First-principles data

1. Na2Fe2OSe2 [I4/mmm], (100) facet, 10.0 Å film: PET-OMat-S (machine-learned potential) surface formation energy 0.6 J/m^2
2. Zr3Ta2C5 [C2/m], (100) surface, 9.3 Å film: HSE06 work function 4.6 eV
3. VIrCuGa [F-43m]: r2SCAN (remark: doubtful: the cell is unstable against strain in DFT) elastic tensor component C11 207.7 GPa, elastic tensor component C12 221.8 GPa, elastic tensor component C44 103.1 GPa
4. Sc4AlN3 [P6_3/mmc]: PBEsol DOS near E_F (about ±0.4 eV) 0.283 states/eV per atom
5. MgNiIn5 [P4/mmm], neutral vacant nickel site, 28-atom cell: r2SCAN DOS near E_F (about ±0.4 eV) 0.407 states/eV per atom
6. Mg3HfNi8 [Cm], neutral vacant nickel site (site 1 of 4), 36-atom cell, from the pure elements: r2SCAN E_form 1.8 eV
7. Sc3Pt2Ga3, (10-10) slab, about 12 Å thick (on the ordered crystal's own axes), with Pd for the outermost Pt: HISS work function 3.5 eV
8. Ta2WAl [P4/mmm], neutral vacant aluminum site, 32-atom cell: HSE06 DOS near E_F (about ±0.4 eV) 0.473 states/eV per atom
9. RuZn2Si, (10-10) slab, about 10 Å thick (on the ordered crystal's own axes): HSE06 calculated VBM–CBM gap 0.0 eV
10. Mg3Se2Te [Cc], Sb substituting for Se (site 1 of 2), 1 in 16: SOGGA11-X (remark: doubtful) calculated max. energy gap near E_F 2.596 eV
11. ScNb2Rh9 [P4/mmm]: PBEsol elastic tensor component C33 382.5 GPa, elastic tensor component C44 177.5 GPa, polycrystalline Poisson's ratio ν (Hill average) 0.261
12. Gd6AsO8 [P3], middle pair: r2SCAN (remark: doubtful) total spin moment m_s of the cell 85.25 μB, max. atomic spin moment m_s 6.936 μB